DFT results

Formula & Space group & Functional & Formation energy [eV per atom] \\
\hline
monoclinic HfTeSe & C2/m & r2SCAN+rVV10 & -1.26 \\